a-InGaZnO4 at a low density of 5.53 g/cm³, O atom (bonded to 2 In and 2 Ga; to 3 In and 1 Ga without the defect; 3.01 Å from the defect) at an O vacancy holding one H (charge -1; as H on metal; the missing O was bonded to 2 In, 1 Ga and 1 Zn; nearest metals Zn at 1.6 Å, In at 2.0 Å, In at 2.7 Å, Ga at 3.3 Å and Zn at 3.4 Å)
functional: LAK on r2SCAN geometries
remark: such values missed their lab check; a learned potential made the glass; metals trap two of the electrons, and in HSE06 such forms are almost never as stable as charge +1; includes a lasting rearrangement of the glass
¹⁷O quadrupolar coupling constant C_Q: -3.63 MHz

CaCu5-type YCu5 (P6/mmm)
functional: RPBE + Boltzmann transport
remark: the same calculation in r2SCAN missed its lab check
ρph along the a axis at 673 K: 34.6 micro-ohm cm
phonon-limited electrical resistivity along c at 673 K: 15.0 micro-ohm cm
direction-averaged phonon-limited resistivity at 673 K: 24.2 micro-ohm cm

neutral N atom interacting with a neutral Nb atom in vacuum, collision: head-on, energy: CM frame, electronic state: lowest found
functional: scalar-relativistic PBE0
remark: not checked against measurements
distance of closest approach r0 at E = 1 eV: 1.271 Å
distance of closest approach r0 at E = 3 eV: 1.236 Å
distance of closest approach r0 at E = 10 eV: 1.148 Å
distance of closest approach r0 at E = 30 eV: 1.011 Å
distance of closest approach r0 at E = 100 eV: 0.820 Å
distance of closest approach r0 at E = 300 eV: 0.627 Å

butanal adsorbed on Si(100)-(2×1), with one Cl on each dimer atom, non-dissociative adsorption, θ = 0.85 nm⁻²
functional: HSE06-D3//r2SCAN+rVV10
remark: not checked against measurements; at best metastable, as a reacted form is lower in r2SCAN+rVV10
E_ads (negative for stable adsorption): -0.31 eV

2H-molybdenum disulphide (#194), La dopant on a Mo site, Δμi = 0 for all elements, relative to the elemental phases
functional: HSE06
remark: a hybrid suits this metal reservoir poorly; not checked against measurements
formation energy E_f of the defect with charge -3 for a Fermi level at the top of the valence band: 4.96 eV

α-cristobalite SiO2(101) with 4.9 single silanols per nm², C atom (in C16H42N4Zr; bonded to 3 H and C; one of 8 alike) of reacted Zr(NEt2)4 (turned into C16H42N4Zr (with H2 from the slab, on O)), coverage 0.61 per nm²
functional: PBEsol ΔSCF on r2SCAN+rVV10 geometries
remark: its lab check passed, but had no case like this; other products may be lower
C 1s core-electron binding energy (CEBE) from the adsorbate-free substrate's vacuum level on a scale anchored to one measured line: 290.66 eV

clean, unfunctionalized surface of amorphous HfO2, tetrakis(dimethylamido)hafnium adsorbed, lateral cell area: 1.19 nm²
functional: transition-state theory on ωB97M-V//r2SCAN+rVV10
remark: not checked against measurements; one patch of a glass that a learned potential made; the adsorbed molecule has a nearly broken bond
Arrhenius activation energy for molecular desorption (250 °C): 4.00 eV
log10 of the rate coefficient for molecular desorption in s⁻¹ at 150 °C: -24.4
log10 of the rate coefficient for molecular desorption in s⁻¹ at 250 °C: -15.2
log10 of the rate coefficient for molecular desorption in s⁻¹ at 350 °C: -9.1
log10 of the rate coefficient for molecular desorption in s⁻¹ at 450 °C: -4.6

bare NiSi(010), in the setting Pnma, whose b is the shortest axis, Ru atom (in O3Ru; bonded to 3 O, and to 3 Si and 2 Ni of the surface) of reacted RuO4 (split into O3Ru (on Ni and Si) and O (on Si)), coverage 0.89 per nm²
functional: RPBE ΔSCF on r2SCAN+rVV10 geometries
remark: not checked against measurements; the thin slab distorts; the surface is metastable, as it has a lower form; other products may be lower; less sure for a transition metal in a compound
ΔEB(Ru 3d5/2) relative to Ru bound to 4 O in RuO4(g), with the adsorbate-free work function φ added to the Fermi-referenced EB: -10.22 eV

free-standing 2H-WSe2 monolayer containing N_Se next to V_Se in the opposite Se sublayer
functional: HSE06
remark: not checked against measurements
E^f[D^0] with N2 gas and solid Se as reservoirs: 3.76 eV

gaseous CHBr3⁺, doublet, rearranged, cation of: tribromomethane
functional: ωB97X-D3(BJ)
C–H distance: 1.085 Å
shortest C–Br distance: 1.860 Å

hydroxylated wz-ZnO(0001) (5.6 μ-OH nm⁻²), S atom (in C2H5S; bonded to C, and to Zn of the surface; accepting an H bond from O) of reacted EtSH (split into C2H5S (on Zn) and H (on O)), coverage 0.92 × 10¹⁴ cm⁻²
functional: r2SCAN ΔSCF on r2SCAN+rVV10 geometries
remark: not checked against measurements; the slab has an unscreened polarization field; other products may be lower
S 2p3/2 core-level shift relative to S bonded to H and C in gas-phase ethanethiol: -4.15 eV
initial-state part of the S 2p3/2 shift (relative to S bonded to H and C in gaseous EtSH): -1.99 eV
final-state (screening) part of the S 2p3/2 shift (relative to S bonded to H and C in gaseous EtSH): -2.16 eV

H-covered 4H-SiC(000-1), reaction AlCH3(g) + H* → AlH(CH3)* (insertion in a surface bond) at a surface C atom, 0.98 nm² cell
functional: RPBE//r2SCAN+rVV10
remark: not checked against measurements
adsorption energy before reaction (negative if bound): 0.12 eV
energy change on going from the separated reactants to the product: -1.05 eV

gas-phase reaction SnH3(NEt2) → SnH2 + HNEt2
functional: transition-state theory on ωB97M-V//PBE0-D3(BJ)
remark: not checked against measurements
log10 k∞ (s⁻¹) at 200 °C: -8.0
log10 k∞ (s⁻¹) at 300 °C: -4.2
log10 k∞ (s⁻¹) at 400 °C: -1.6

amorphous In-Ga-Zn-O (In:Ga:Zn = 1:1:2), O atom (bonded to 2 In and 2 Ga at 1.85 to 2.23 Å), defect-free, melt-quenched sample 6
functional: r2SCAN with semicore states
remark: such values missed their lab check; a learned potential made the glass
¹⁷O quadrupolar coupling constant C_Q: -1.19 MHz

gallium(III) nitride (#186), Ga-site Ca at the (11-20) prism-plane stacking fault, 1/2[1-101] translation, in the -1 charge state
functional: r²SCAN
net atomic charge of Ca from Bader analysis, site nearest the fault plane: 1.46 e
nearest-neighbor distance of Ca on the site nearest the fault plane: 2.207 Å
Bader charge of Ca far from the fault: 1.44 e
dNN(Ca) far from the fault: 2.221 Å

vacant N site near the interface of SiO2 on both polar faces of GaN, 1.3 Å into the GaN from interface 1, the Ga face, (0001), of GaN against SiO2, at a site bonded to 4 Ga, Fermi level at the VBM of GaN, against N2 molecules
functional: HSE06
remark: one site in one model; the defect moves or rebonds away from this site; includes a wider rearrangement of the stack; not converged with the cell's size; not checked against measurements
E^f (q = +3): -3.39 eV
E^f (q = +2): -1.35 eV

oxygen vacancy near the a-Al2O3/a-InGaZnO4 interface, 5.1 Å into the a-Al2O3 from interface 2
functional: TASK
remark: one site in one model; one charge is only metastable; includes a wider rearrangement of the stack; a lower structure may be missing; the same calculation in HSE06 missed its lab check
Et − Ev (+2/+1), a-InGaZnO4: 4.52 eV
Et − Ev (+2/0), a-InGaZnO4: 3.50 eV

neutral P atom interacting with a neutral Kr atom in vacuum, collision: head-on, energy: CM frame, electronic state: lowest found
functional: scalar-relativistic MP2
remark: not checked against measurements
distance of closest approach r0 at E = 1 eV: 2.587 Å
distance of closest approach r0 at E = 3 eV: 2.063 Å
distance of closest approach r0 at E = 10 eV: 1.633 Å
distance of closest approach r0 at E = 30 eV: 1.343 Å
distance of closest approach r0 at E = 100 eV: 1.036 Å
distance of closest approach r0 at E = 300 eV: 0.752 Å

bare W(110), ordered monolayer of the phosphonic acid C10H6F17O3P (R-PO(OH)2 → RPO3H* + ½ H2, R = 1H,1H,2H,2H-perfluorodecyl)
functional: BEEF-vdW on rev-vdW-DF2 geometries
remark: this kind of calculation missed its lab check
energetically most favorable coverage on a per-molecule basis (out of 2.36, 2.83 and 3.54): 3.54 molecules/nm²

bare RuAl(110), N atom (bonded to 2 C and Ta, and to Ru of the surface; one of 2 alike) of intact adsorbed Ta(NMe2)5, coverage 1.00 per nm²
functional: r2SCAN+rVV10
remark: at best metastable, as a reacted form is lower
interatomic distance between bonded N and C atoms: 1.47 Å
interatomic distance between bonded N and Ta atoms: 2.24 Å
length of the N-Ru bond to the substrate: 2.19 Å
height h above the top non-H atom of the adsorbate-free slab: 2.4 Å

[Ni(C2O4)2(H2O)2]²⁻ anion in water, octahedral, triplet, ligand bound by 4 carboxyl O; ligand, in any protonation state: oxalate
functional: ωB97M-V/SMD//B3LYP-D4 with 12 explicit outer waters
total intrinsic atomic orbital (IAO) charge on the outer waters: -0.38 e

gas-phase reaction AlH3(NHMe2) → AlH3 + HNMe2
functional: a collision-limit estimate on CCSD(T)//PBE0-D3(BJ)
remark: not checked against measurements
upper-limit estimate of log10(k∞ / s⁻¹) at T = 200 °C: 2.5
upper-limit estimate of log10(k∞ / s⁻¹) at T = 300 °C: 5.1
upper-limit estimate of log10(k∞ / s⁻¹) at T = 400 °C: 6.9

rutile stannic oxide, B dopant on a Sn site, charge state -1, off-site B (interstitial–vacancy-like), free-carrier scattering neglected, defect concentration 1×10²⁰ cm⁻³, 300 K, RTA
functional: HSE06 (partly with r2SCAN force constants) + T-matrix and Boltzmann transport
remark: the same calculation in r2SCAN missed its lab check on dopants that give free carriers; the defect's scattering is probably a little low
frequency below which phonons contribute 50% of κL: 2.2 THz
phonon mean free path at 50% cumulative thermal conductivity: 77 nm

reaction H2* + Cl* → HCl* + H* on Ir(111) precovered with 5.8 I per nm², simulation cell of 1.03 nm² in the surface plane
functional: optB88-vdW//rev-vdW-DF2
remark: the same calculation in rev-vdW-DF2 missed its lab check on clean surfaces' barriers; it binds differently on the clean surface; the clean surface's value is doubtful
ΔETS relative to the clean surface (gas-phase reference for both): 0.41 eV